Simulation summary

Crystal, Symmetry, System, Functional, Specific surface energy [J/m^2]
In3 S6 Sb1, "P2_1/m, monoclinic", "(010) surface plane, t_film = 5.8 Å", PBEsol, 0.64